Computed values

| Compound | Symmetry | Theory | Result |
|---|---|---|---|
| KAuTe₃ | C2/c | r2SCAN+rVV10 | density of states effective mass for electrons 1.9 m_0; conduction-band effective DOS at room temperature 6.6e+19 per cm³; E_CB2 − E_CB1 0.07 eV; hole effective mass mh* 0.41 m_0; density-of-states mass md* for holes 1.0 m_0; VB effective density of states at room temperature 2.5e+19 per cm³ |
| Ba2ZrTe4 | P21/m | r2SCAN+rVV10 | density of states effective mass for electrons 1.0 m_0; conduction-band effective DOS at room temperature 2.5e+19 per cm³; E_CB2 − E_CB1 0.26 eV; hole effective mass mh* 0.86 m_0; density-of-states mass md* for holes 1.8 m_0; VB effective density of states at room temperature 6e+19 per cm³ |
| KLiSnF₄ | P2₁/m | r2SCAN | density of states effective mass for electrons 2.8 m_0; conduction-band effective DOS at room temperature 1.2e+20 per cm³; E_CB2 − E_CB1 0.78 eV; hole effective mass mh* 1.9 m_0; density-of-states mass md* for holes 3.7 m_0; VB effective density of states at room temperature 1.8e+20 per cm³ |
| Ca₂MnVO₇ | Cm | r2SCAN+U | density of states effective mass for electrons 4.7 m_0; conduction-band effective DOS at room temperature 2.6e+20 per cm³; energy of the next same-spin conduction band above the lowest conduction band 0.39 eV; hole effective mass mh* 40 m_0; density-of-states mass md* for holes 22 m_0; VB effective density of states at room temperature 2.6e+21 per cm³ |
| PmAlH6 | R-3m | r2SCAN | density of states effective mass for electrons 0.38 m_0; conduction-band effective DOS at room temperature 5.9e+18 per cm³; E_CB2 − E_CB1 1.34 eV; hole effective mass mh* 0.88 m_0; density-of-states mass md* for holes 2.8 m_0; VB effective density of states at room temperature 1.2e+20 per cm³ |
| LiAgSnCl₄ | Imma | r2SCAN+rVV10 | density of states effective mass for electrons 1.4 m_0; conduction-band effective DOS at room temperature 4.1e+19 per cm³; E_CB2 − E_CB1 0.04 eV; hole effective mass mh* 2.4 m_0; density-of-states mass md* for holes 3.5 m_0; VB effective density of states at room temperature 1.7e+20 per cm³ |
| Ra₂NiWO₆ | Fm3̄m | r2SCAN+U | density of states effective mass for electrons 4.1 m_0; conduction-band effective DOS at room temperature 2.1e+20 per cm³; energy of the next same-spin conduction band above the lowest conduction band 0.07 eV; hole effective mass mh* 3.5 m_0; density-of-states mass md* for holes 8.0 m_0; VB effective density of states at room temperature 5.7e+20 per cm³ |
| Zn₂NiV₃O₈ | C2 | r2SCAN+U | density of states effective mass for electrons 20 m_0; conduction-band effective DOS at room temperature 2.3e+21 per cm³; energy of the next same-spin conduction band above the lowest conduction band 0.02 eV; hole effective mass mh* 3.0 m_0; density-of-states mass md* for holes 3.1 m_0; VB effective density of states at room temperature 1.4e+20 per cm³ |
| K₂Ba(NO₂)₄ | C2/m | r2SCAN | density of states effective mass for electrons 17 m_0; conduction-band effective DOS at room temperature 1.8e+21 per cm³; E_CB2 − E_CB1 0.00 eV; hole effective mass mh* 3.6 m_0; density-of-states mass md* for holes 7.6 m_0; VB effective density of states at room temperature 5.2e+20 per cm³ |
| Fr₂Sr₂BiSb | P4mm | r2SCAN+rVV10 | density of states effective mass for electrons 0.18 m_0; conduction-band effective DOS at room temperature 1.9e+18 per cm³; E_CB2 − E_CB1 0.62 eV; hole effective mass mh* 1.3 m_0; density-of-states mass md* for holes 1.8 m_0; VB effective density of states at room temperature 6.1e+19 per cm³ |
| protactinium pentabromide (PaBr₅) | P2₁/c | r2SCAN+rVV10 | density of states effective mass for electrons 28 m_0; conduction-band effective DOS at room temperature 3.7e+21 per cm³; E_CB2 − E_CB1 0.00 eV; hole effective mass mh* 3.8 m_0; density-of-states mass md* for holes 7.7 m_0; VB effective density of states at room temperature 5.4e+20 per cm³ |
| FrPbBiCl6 | P312 | r2SCAN+rVV10 | density of states effective mass for electrons 0.84 m_0; conduction-band effective DOS at room temperature 1.9e+19 per cm³; E_CB2 − E_CB1 0.59 eV; hole effective mass mh* 23 m_0; density-of-states mass md* for holes 19 m_0; VB effective density of states at room temperature 2.1e+21 per cm³ |